DFT results

According to GGA-PBEsol, ordered Sn0.75Ge0.25 (P-4m2, #115) has a V/N of 31.7 Å^3/atom.

At the PBEsol+D3(BJ) level, a sheet of Tl2O (thallium(I) oxide) (2L, θ = 180°, Tl aligned over a deeper Tl atom) shows an ionization potential of 4.95 eV.

According to r²SCAN, Mn2SrBaO6 (P-3m1, #164) (m/n superlattice, m = 2, n = 2) (remark: not the ground state) has a max. atomic spin moment m_s of 2.809 Bohr magnetons.

According to rev-vdW-DF2, ordered SnS0.25Se0.75 (Pm, #6) has a heat of formation of -0.51 eV atom⁻¹.

According to LDA, GaAlNP (Pc, #7) (m/n superlattice, m = 2, n = 2) has a D(E) averaged from about 0.4 eV below to about 0.4 eV above E_F of 0.075 states/eV per atom.

At the GGA-PBE level, ordered Sn0.5Ge0.5Se (Cm, #8) shows a mass per unit volume of 5.585 g/cm³, a ⟨d_NN⟩ of 2.750 Å, a unit-cell edge length a of 7.445 Å, a b-axis length of 4.119 Å, a unit-cell parameter c of 13.84 Å and a conventional unit cell angle β of 101.8 degrees.

At the PET-OMat-S (machine-learned potential) level, Co3Si2 (P-6m2, #187) shows a V/N of 11.9 Å^3/atom.

At the PBE+D3(BJ) level, a sheet of MnS2 (manganese disulfide) (double layer, interlayer rotation 180°, S at the Mn top site) shows an E_vac − E_F of 5.71 eV.

According to PET-OMAD-S (machine-learned potential), ordered MgSe0.5S0.5 (P4/nmm, #129) (m/n superlattice, m = 2, n = 2) has a V/N of 18.8 Å^3/atom.

At the TPSS level, ZrSnSi4C2Ge4 (Pmm2) (2 + 2 superlattice) (remark: doubtful: it includes the strain energy of another functional's geometry) shows a heat of formation of 0.23 eV atom⁻¹.

According to PET-OMAD-S (machine-learned potential), NbWMo6 (Pmmm) (1 + 1 superlattice) has a V/N of 15.6 Å^3/atom.

At the GGA-PBEsol level, PtZrSi2 (Pmn2_1, #31) shows a heat of formation of -0.80 eV atom⁻¹.

At the GGA-PBE level, V (Im-3m) shows a D(E) averaged from about 0.4 eV below to about 0.4 eV above E_F of 1.641 states/eV per atom, an isotropically averaged Drude plasma energy of 8.068 eV and a direction-averaged resistivity scaling figure of merit (ρ_0λ) of 3.498 10⁻¹⁶ Ω m². Measurements on it find a plasma energy of 5.2 eV.

According to PBE+D4, a sheet of BiSbSe3 (remark: doubtful) has an E_vac − E_CBM of 4.89 eV.

According to PBE+D3(BJ), a sheet of InS (two layers, parallel, S over S) has an adhesion energy between the two layers of 0.178 J m⁻².

According to GGA-PBE, Na2BiSbS3Se (Imm2) (1 + 1 superlattice) has a V/N of 24.1 Å^3/atom.